Simulation summary

[transition-state theory on HSE06-D3(BJ)//r2SCAN+rVV10 (no better than guessing on published processes)] (100)-oriented Cu2O carrying 5.6 OH/nm² in bridge sites (simulating copper's native oxide) relative to an amorphous HfO2 substrate carrying 6.7 OH/nm², initial uptake of tetrakis(dimethylamido)hafnium after the inhibitor butylphosphonic acid (100 Pa; a layer with a one-molecule gap in each cell wherever it stays), precursor partial pressure 10 Pa (remark: r2SCAN+rVV10 missed its lab check on sticking probabilities; first steps on ideal surfaces, not a film's selectivity; one patch of a glass that a learned potential made; this approach missed its lab check on selectivity; uptake on HfO2 may be too high; uptake on oxidised Cu is rough): log10(rate on oxidised Cu / rate on HfO2) at 150 °C = -35.8
[GGA-PBEsol] HfO2:Ce (Pca2₁, Ce on 6.25% of cation sites), (001) film, in-plane biaxial strain -2%, a single quasi-random Hf30Ce2O64 configuration (remark: not checked against measurements): a-axis lattice constant = 5.142 Å, lattice constant b = 4.944 Å, unit-cell edge c = 5.143 Å
[HSE] low quartz (SiO2), F(i)–H(i) pair, minimum-energy configuration at every charge state (remark: the supercell may bias an open shell's anisotropy; not checked against measurements): lowest principal value of the defect elastic dipole, q = +1, Fermi energy at the valence-band maximum (expansion positive) = -4.1 eV, intermediate principal component of the defect elastic dipole in charge state +1, Fermi energy at the valence-band maximum, positive for a defect that expands the host = -0.2 eV, largest principal value of the elastic dipole tensor in charge state +1 with the Fermi level at the VBM (positive for lattice expansion) = 10.6 eV
[r2SCAN+rVV10] M-phase (P21/c) ZrO2 (-111) film with 6 layers of metal ions and vacuum on both sides, bare, doped with 2 N for O and 1 O vacancy per 44 Å² cell, dopants in the second cation layer (remark: not checked against measurements; the k-mesh can miss a band edge): ionisation potential of the dopant-side surface = 6.95 eV, ionization energy I of the face farther from the dopants = 6.66 eV, χ (dopant-side surface) = 3.65 eV, E_EA at the face opposite the dopant side = 3.35 eV, calculated bandgap energy (counting any surface states) = 3.30 eV